Computed values

* monoclinic Li2PbSnS2Se2 (#3): HSE calculated band gap 2.5 eV
* rhombohedral CsK3Ac4Cl16 (#166): HSE calculated band gap 5.1 eV
* hexagonal Ca6PdBi2 (10-10) (#189), 21.7 Å thick: optB88-vdW calculated band gap 0.0 eV
* tetragonal Sc6C2Bi3 (101) (#139), 8.7 Å thick: DFT-LDA calculated band gap 0.0 eV
* SrPt2ZnGe, (100)-oriented slab, about 9 Å thick, orientation given in the ordered crystal's axes, with nickel in place of the outermost platinum: HSE12s calculated band gap 0.0 eV
* monoclinic Sn2Te5 (100) (#12), 5.8 Å thick: HSE calculated band gap 1.6 eV
* orthorhombic BaSrPdAg3Ga4 (#24): GGA-PBEsol calculated band gap 0.0 eV
* tetragonal Ca3ScCu3Au (#139): GGA-PBEsol calculated band gap 0.0 eV